Computed values

Q: What does PW6B95-D3(BJ)//ωB97X-D3(BJ) give for the gas-phase protolysis of Rh(hfac)(CO)2 by HCl to RhCl(CO)2 + H(hfac) (Hhfac: hexafluoroacetylacetone (enol), hfac: hexafluoroacetylacetonate) (remark: the same calculation in ωB97M-V missed its lab check on activation energies; the saddle lies below the separated products)?
A: The 298 K activation enthalpy for the singlet channel measured from the separated-reactant asymptote is 55.8 kJ/mol.

Task: estimate the ωB97M-V//ωB97X-D3(BJ) result for the gas-phase proton-transfer reaction SiCl3I + HI → SiCl2I2 + HCl (remark: this method missed its lab check on activation energies).
Answer: 298 K activation enthalpy for the singlet channel measured from the separated-reactant asymptote 179.7 kJ/mol

Task: estimate the PW6B95-D3(BJ)//ωB97X-D3(BJ) result for the gas-phase oxidative addition Ir(acac)(cod) + SiH2Cl2 → Ir(SiH2Cl)(acac)(cod)Cl (acac: acetylacetonate, cod: 1,5-cyclooctadiene) (remark: the same calculation in ωB97M-V missed its lab check on activation energies).
Answer: 298 K activation enthalpy for the singlet channel measured from the separated-reactant asymptote 31.6 kJ/mol

Q: What does ωB97M-V//ωB97X-D3(BJ) give for the gas-phase protolysis RhCl3 + CH3SH → Rh(CH3S)Cl2 + HCl (remark: this method missed its lab check on activation energies; a ground state's spin is unsure)?
A: The enthalpy of activation at 298 K (triplet pathway, from separated reactants) is -57.8 kJ/mol.